Computed values

rev-vdW-DF2//r2SCAN+rVV10 gives the reaction B2H6 → B2H5* + H* (opening one of the surface's Si-Si bonds) on H-terminated Si(110) (one H per top-layer Si atom) (supercell area of 1.25 nm²) (remark: r2SCAN+rVV10 missed its lab check on barriers) an activation barrier (from the adsorbed state) of 2.69 eV and a transition-state energy (relative to the separated reactants) of 2.49 eV.
optB88-vdW//r2SCAN+rVV10 predicts that the reaction O-[C3H9Si]* + Ru(acac)3 → O-Ru(acac)2* + [C3H9Si]acac (Ru(acac)3 = tris(acetylacetonato)ruthenium) at a full inhibitor layer of (dimethylamino)trimethylsilane (bound by SiMe3(NMe2) + H* → SiC3H9* + C2H7N; 2.8 per nm²), less one molecule per cell, on amorphous SiO2 surface bearing 4.1 OH groups per nm² (supercell area of 1.45 nm²) (remark: not checked against measurements; a higher saddle may lie on the way; crowded by its periodic images; one patch of a glass that a learned potential made; the slab has a lower form) has an activation barrier (from the adsorbed state) of 3.35 eV.